First-principles data

Task: estimate the PBEsol ΔSCF on r2SCAN+rVV10 geometries result for a surface Hf atom (bonded to 5 O, and to F of the adsorbate; 1.4 Å below the adsorbate-free surface's top heavy atom) beside intact adsorbed CHF3 on clean m-HfO<sub>2</sub>(001) (coverage 0.95 per nm²) (remark: its lab check passed, but had no case like this; the surface is metastable, as it has a lower form; its calibration, in a metal, may not carry over; a bond of the surface opens; less sure for a transition metal in a compound).
Answer: Hf 4f7/2 core-level binding energy (CLBE, from the surface's pre-adsorption vacuum level, aligned to one measured peak) 22.04 eV